Calculated properties

* IrTa(PO$_4$)$_3$ (P1, triclinic): r2SCAN and HSE06 largest shear thickness coupling k2 3.2 %, largest clamped film e31f 0.51 C/m²